r²SCAN run on CaSc2TiP4 (P2/m, no. 10) finished: average distance from the Sc site to its 6 nearest neighbors = 2.673 angstrom
r²SCAN run on Bi2ScS4Cl (C2/m, no. 12) finished: average distance from the Sc site to its 6 nearest neighbors = 2.601 angstrom